First-principles data

HSE06 hybrid DFT predicts that C on O's site with added H near the interface of amorphous Al2O3 on amorphous InGaZnO4 (0.1 Å into the amorphous InGaZnO4 from interface 2) (remark: one site in one model; shallow levels aren't counted; the passivant doesn't stay bonded at the defect; the defect moves or rebonds away from this site; includes a wider rearrangement of the stack; its depth differs with its charge) has a stable charge with the Fermi level at the VBM of amorphous InGaZnO4 of 7 e and a stable charge with the Fermi level at the CBM of amorphous InGaZnO4 of 3 e.